| Crystal | Functional | Remark | Transition-state enthalpy relative to the separated reactants at 298 K for the triplet pathway [kJ/mol] |
|---|---|---|---|
| gas-phase oxidative addition WCp2 + HCl → WHCp2Cl | PW6B95-D3(BJ)//ωB97X-D3(BJ) | the same calculation in ωB97M-V missed its lab check on activation energies; strong spin-orbit coupling is left out | -21.0 |